Calculated properties

hybrid DFT (HSE06) run on Ni₈Pt₄CoMn [P-1, triclinic] (remark: doubtful: it includes the strain energy of another functional's geometry) finished: energy of mixing from CoPt2Ni4 and MnPt2Ni4 in the C2/m structure = -12.97 meV/atom